Calculated properties

crystal, symmetry, case, method, remark, result
Y3PdZn3Si2, P31m, "neutral Zn vacancy, 27-atom cell", DFT (r2SCAN), -, density of electronic states g(E) within roughly 0.4 eV on either side of the Fermi level 0.396 states/eV per atom
hexagonal ordered Hf2Se0.5S0.5, P-6m2, "Zr dopant on a Hf site (Zr_Hf) (3-fold site), 1 in 16", r²SCAN+SOC, -, density of electronic states g(E) within roughly 0.4 eV on either side of the Fermi level 0.453 states/eV per atom
monoclinic Pt3Ni5GeSi3, Pm, -, hybrid DFT (HSE06), -, density of electronic states g(E) within roughly 0.4 eV on either side of the Fermi level 0.151 states/eV per atom
tetragonal ZrNbGe2Sb2, P4mm, "neutral Zr antisite on the Ge site (Zr_Ge), 24-atom cell", rev-vdW-DF2, -, density of electronic states g(E) within roughly 0.4 eV on either side of the Fermi level 0.415 states/eV per atom
orthorhombic TcF2Cl2, Cmmm, "neutral Cl antisite on the Tc site (Cl_Tc), 30-atom cell", DFT (r2SCAN), -, density of electronic states g(E) within roughly 0.4 eV on either side of the Fermi level 0.818 states/eV per atom
rock-salt indium arsenide, Fm-3m, "Se dopant on an As site (Se_As), 1 in 16", DFT (LDA), doubtful, density of electronic states g(E) within roughly 0.4 eV on either side of the Fermi level 0.515 states/eV per atom
orthorhombic Sc3SiSe2, Immm, "S dopant on a Se site (S_Se), 25% S", MVS, -, density of electronic states g(E) within roughly 0.4 eV on either side of the Fermi level 0.320 states/eV per atom
tetragonal MgV2Pd9, P4/mmm, "neutral Pd antisite on the vanadium site (Pd_V), 48-atom cell", r²SCAN+D3(BJ), doubtful, density of electronic states g(E) within roughly 0.4 eV on either side of the Fermi level 0.897 states/eV per atom; spin polarization near EF 20.70 %; net spin magnetization integrated over the cell 6.18 Bohr magnetons; max. atomic spin moment ms 1.826 Bohr magnetons